DFT-r2SCAN predicts that RbMgCsF4 (space group I4mm) has a hole effective mass (harmonic mean over directions) of 2.074 m₀.